Simulation summary

Task: estimate the GLLB-SC result for the (100) surface of argutite (germania) (d_slab = 8.9 Å).
Answer: calculated bandgap 4.36 eV
Measurements on bulk GeO2 (rutile, P42/mnm) find a band gap of 4.68 eV.